Computed values

HSE06-D3(BJ)//r2SCAN+rVV10 with a CCSD(T) cluster correction gives the reaction O-AlMeCl* + H2O → O-AlMe(OH)* + HCl (co-reactant's ligand exchange; following O-H* + AlMe2Cl → O-AlMeCl* + CH4; the grafted Al is bonded to one O and one OH of the surface) on hydroxylated α-cristobalite SiO2(101) (single silanols, 4.9 OH/nm²) (cell area 1.63 nm²) (remark: r2SCAN+rVV10 missed its lab check on barriers; a higher saddle may lie on the way) an intrinsic activation energy (adsorbed state to transition state) of 1.41 eV, a TS energy relative to isolated reactants of 0.35 eV and a reverse-direction barrier height, max rise from a minimum to a saddle of 0.48 eV.